Calculated properties

r²SCAN gives monoclinic Ag13Ga5 (203) (Pm) an E_surf of 0.9 J m⁻².

r²SCAN gives tetragonal Hf2Be2In (301) (P4/mbm) an E_surf of 2.2 J m⁻².

r²SCAN gives monoclinic In5As3Se3 (010) (Cm) an E_surf of 0.5 J m⁻².

r²SCAN gives orthorhombic La5Te3 (100) (Pnma) an E_surf of 0.6 J m⁻².

r²SCAN predicts that orthorhombic TaRu2 (001) (Pnma) has an E_surf of 2.9 J m⁻².

r2SCAN+rVV10 gives half-Heusler ThNiSn (110) (non-spin-polarized) an E_surf of 1.7 J m⁻².

r²SCAN gives monoclinic Y3Zr2N4 (31-2) (C2/m) an E_surf of 1.3 J m⁻².

r²SCAN predicts that hexagonal Ti3Nb2Ga3 (11-22) (P6_3/mcm) has an E_surf of 2.1 J m⁻².

r2SCAN+rVV10 predicts that hexagonal Hf5NiSb3 (0001) (P6_3/mcm) (non-spin-polarized) has an E_surf of 1.7 J m⁻².

r²SCAN gives the (114) surface of MoFe2B4 (Immm) an E_surf of 2.3 J m⁻².

r²SCAN predicts that hexagonal Zr3N (11-20) (P6_322) has an E_surf of 2.1 J m⁻².

r2SCAN+rVV10 predicts that tetragonal Cu2AuAsTe4 (111) (I-42m) has an E_surf of 0.4 J m⁻².